Si dangling bond bonded to two O atoms and one Si atom near the interface between SiO₂ and Si(110), 1.4 Å into the amorphous SiO2 from interface 1, total charge 0, reaction: Si• + HF → Si-F + H | r2SCAN+rVV10 (remark: one path at one site in one model; the released atom ends up bonded, not free; the climb out of an intermediate well exceeds this barrier; more than one step, with one saddle converged; not checked against measurements) | forward activation energy 0.17 eV
wurtzite-type AlN with zinc substituted on 8.33% and zirconium on 8.33% of the cation sites, (0001) film at +3% biaxial strain, one quasi-random Al40Zn4Zr4N48 cell, uniform polarization reversal through the layered hexagonal structure | r2SCAN+rVV10 | volume per cation at the transition state 20.15 Å³ | saddle-point c/a ratio 1.344 | theoretical E_gap (at the transition state) 2.2 eV
Rh substituting for one Si atom in the top layer of Si/Ti-terminated TiSi(210), axes b < c < a | rev-vdW-DF2 (remark: this method missed its lab check on pure metals) | substitution energy of Rh for Si relative to bulk Rh and bulk Si 1.06 eV | segregation energy relative to the equivalent site 5.0 Å below the surface (negative if this site is favored) 0.10 eV
α-cristobalite SiO2(101) with 4.9 single silanols per nm², reaction O-H* + SiHMe3 → O-SiMe3* + H2 (first ligand exchange), 1.63 nm² cell | HSE06-D3(BJ)//r2SCAN+rVV10 with a CCSD(T) cluster correction (remark: not checked against measurements) | reactant E_ad (negative for exothermic adsorption) -0.44 eV | reaction energy from separated reactants to separated products -1.44 eV | energy change on going from infinitely separated reactants to surface-bound products, before any desorb -1.52 eV | energy change on desorption of the product molecule (adsorbed → gas) 0.08 eV
bare Ru(0001), ordered monolayer of the amine C10H6F17N (R-NH2 → RNH2*, R = 1H,1H,2H,2H-perfluorodecyl), 3.17 molecules per nm², 2 per cell | rev-vdW-DF2 (remark: this kind of calculation missed its lab check) | height of the monolayer's topmost atom above that of the uncoated surface, excluding hydrogen atoms 13.7 Å
initially clean Si(100)-p(2×2) buckled-dimer surface with Cl at a coverage of 10.2 × 10¹⁴ cm⁻², one impact of a neutral 25 eV H atom, incident along the normal, aimed at a point 0.1 Å from the highest Si atom, on a line that passes 1.85 Å from Cl 1.0 Å above the top and 0.10 Å from Si at the top, slab at 0 K, at the moment of the greatest force on the projectile | PBEsol on r2SCAN geometries (remark: not checked against measurements; the pseudopotentials make the closest collision's repulsion too low; one trajectory, not a mean) | E_pot relative to the resting slab plus the isolated projectile 23.22 eV
surface reaction HfBr₄* + SiI₃* → HfBr₃* + SiBrI₃* on an Si-terminated (210) slab of HfSi (axes b < c < a) | optB88-vdW//rev-vdW-DF2 (remark: the same calculation in rev-vdW-DF2 missed its lab check; an adsorbate has partly split; close to its periodic image, so may depend on the cell's size; only an estimate, as no saddle converged; a reactant or product has no intact minimum) | barrier height from the separately adsorbed reactants 0.58 eV
β-Si3N4(0001) with 6.0 Cl and 6.0 NH per nm², etch step (*N)SiCl3 + Cl2(g) → *NCl + SiCl4(g) (Cl2 breaking the last Si-N back bond; once the site has reacted with 2 HCl), 1.50 nm² cell | r2SCAN+rVV10 (remark: includes the strain of a crowded layer; one edge is a state of the slab's back) | lowest unoccupied energy level of the slab relative to vacuum after the reaction step and removal of any gaseous product -2.65 eV
3C-SiC, point defect Fe_Si, net spin 3 μB at charge +1 and 4 μB at charge 0 | DFT-r2SCAN (remark: a lower electronic state was found; such values missed their lab check) | FWHM at 0 K of the luminescence from electron capture by a centre of charge +1 0.36 eV
bilayer of GaSe-type GaInS2 (S-Ga-In-S from the bottom) on SnSe2 in AbC AccA stacking, sites lettered from the bottom, anions in capitals, strained to a common lattice | optB86b-vdW (remark: not checked against measurements) | VBM relative to the vacuum level above -6.235 eV | CBM energy referenced to the top-surface vacuum level -5.586 eV
hydroxylated monoclinic ZrO2(001), with 7.5 bridging OH per nm², reaction O-Ti(OiPr)3* + H2O → O-Ti(OH)(OiPr)2* + iPrOH (co-reactant's ligand exchange; following O-H* + Ti(OiPr)4 → O-Ti(OiPr)3* + iPrOH; the grafted Ti is bonded to two O and one OH of the surface), 1.07 nm² cell | r2SCAN+rVV10 | slab HOMO energy vs. vacuum before reaction -6.19 eV | lowest unoccupied orbital energy of the unreacted slab on the vacuum scale -2.14 eV | change in the supercell dipole moment along the outward surface normal from the pre-reaction surface to the TS 0.24 e Å
otherwise clean Si(001)-(2×1) with one Ge substituent in the nearest equivalent top site unbonded to the site, reaction SiH2Cl* → SiHCl* + H* (decomposition of an adsorbed fragment; the group's H moves to a surface Si atom that is three or more bonds from its site, and its Si atom bonds to a surface Ge atom that is two bonds from its site) at the two atoms of one dimer (Si-SiH2Cl and Si-Cl), 2.36 nm² cell | r2SCAN+rVV10 (remark: this method missed its lab check on barriers; a bare dimer is flat rather than buckled in some state; a spin crossing wasn't calculated; a structure isn't fully relaxed; the reference surface relaxed to a lower form) | E_a 0.99 eV
tetragonal rutile SnO₂, point defect Cd_Sn, charge 0, spin 1, about D2h symmetry | r2SCAN on HSE06 geometries (remark: such values missed their lab check; not corrected for spin contamination; values under 150 MHz may be the supercell's) | spin-spin contribution to the zero-field splitting D -927 MHz | absolute value of the rhombic ZFS parameter E (spin-spin part) 9 MHz
HfZrO₄ (Pc), point defect Mn_Hf, polar orthorhombic phase, Hf and Zr in alternate (001) planes, charge +1, spin 2, about C1 symmetry, nucleus: O with 1 Mn at 1.90 Å, 1 Hf at 2.10 Å and 1 Zr at 2.26 Å, 1.9 Å from the atom with the most spin | DFT-HSE06 (remark: a state with opposed spins is lower; the ground state is unsure) | Fermi contact hyperfine coupling a_iso of ¹⁷O -6.06 MHz | ¹⁷O dipolar hyperfine coupling T (A∥ = a_iso + 2T) -8.46 MHz | ¹⁷O nuclear quadrupole coupling e²Qq/h -3.71 MHz | EFG asymmetry (V_xx − V_yy)/V_zz 0.31 | N↑ − N↓ in the atom's Voronoi cell 0.154 electrons | spin-up minus spin-down s occupation in the atom's PAW sphere 0.004 electrons
α-SnO (P4/nmm), Na on Sn's site next to a vacancy of O, charge +1, atom: Sn with 3 O at 2.13 to 2.14 Å, 2.4 Å from the defect | DFT-r2SCAN | ground-state q_Bader(Sn) 1.25 e | Bader charge difference Δq of Sn (defective minus pristine crystal) -0.07 e
α-quartz GeO₂, point defect Al_Ge, net spin 1 μB at charge 0 and 0 μB at charge -1 | DFT-HSE06 (remark: such energies were too low in their lab check) | vertical photoluminescence energy for electron capture at charge 0 2.80 eV | vertical absorption energy for exciting an electron from the defect at charge -1 to the conduction band 4.92 eV | photon energy of vertical emission on hole capture at charge -1, if radiative 0.66 eV | vertical hole photoionization energy of the defect in charge state 0 2.79 eV
ZrC (Fm-3m), Os on Zr's site, rich limits set by the pure elements or spontaneous vacancies, ignoring other compounds | RPBE on r2SCAN geometries (remark: not checked against measurements) | solution energy of Os under Zr-rich conditions, relative to bulk Os 3.21 eV | solution energy of Os under C-rich conditions, relative to bulk Os 2.34 eV
monoclinic HfO2 (P21/c), Tc on Hf's site, charge -2, spin 1/2, about C1 symmetry, nucleus: Hf with 7 O at 2.00 to 2.25 Å, 3.28 Å from the atom with the most spin | r2SCAN on HSE06 geometries | N↑ − N↓ in the atom's Voronoi cell -0.003 electrons
the gas-phase ligand exchange BBr3 + SiCl(CH3)3 → BBr2Cl + SiBr(CH3)3 | PW6B95-D3(BJ)//ωB97X-D3(BJ) (remark: not checked against measurements) | enthalpy of activation at 298 K (singlet pathway, from separated reactants) 96.4 kJ mol⁻¹
amorphous In-Ga-Zn oxide (In:Ga:Zn = 1:2:1), In atom (bonded to 5 O; 3.03 Å from the defect) at an O vacancy holding two H (charge +2; as one H on metal and a hydroxyl; the missing O was bonded to 2 In, 1 Ga and 1 Zn; nearest metals Zn at 2.0 Å, In at 2.2 Å, In at 2.3 Å, Ga at 2.5 Å and In at 3.4 Å) | DFT-r2SCAN (remark: not checked against measurements; a learned potential made the glass; without the cell's charged background, about 0.2 eV higher per unit of positive charge; with the core hole its sign may differ) | initial-state chemical shift of the In 1s binding energy from its mean in the defect-free film 0.68 eV | In 1s BE shift (initial state only, same atom, defective minus pristine) 0.60 eV
fcc Cu Σ13 (431)[1̄11] symmetric tilt grain boundary containing In, substituting on the most open Cu site, one solute atom per 0.98 nm² | DFT-r2SCAN (remark: this method missed its lab check) | E_seg vs. substitutional solute in bulk Cu (E_seg < 0: segregation favored) -0.92 eV
zinc-blende InP (F4̄3m), Si_In–Hᵢ, charge +1, spin 1/2, about C3v symmetry, nucleus: In with 4 P at 2.54 to 2.55 Å, 2.55 Å from the atom with the most spin, mean of 3 alike | PBEsol on HSE06 geometries (remark: this charge is never the stable one) | N↑ − N↓ in the atom's Voronoi cell 0.006 electrons
amorphous gallium-zinc oxide (2:1 Ga:Zn), O atom (bonded to 3 Ga at 1.89 to 1.91 Å), defect-free, quenched sample 4 | HSE06 on r2SCAN geometries (remark: such values missed their lab check; a learned potential made the glass) | C_Q(¹⁷O) 5.05 MHz
Mn adatom on a free-standing InSe monolayer containing a single top-layer Se vacancy | RPBE on r2SCAN+rVV10 geometries (remark: the same calculation in r2SCAN+rVV10 missed its lab check) | E_TS (through-sheet penetration, free atom = 0) -0.72 eV | energy at the through-sheet saddle point with respect to an adatom on the defect-free sheet -0.37 eV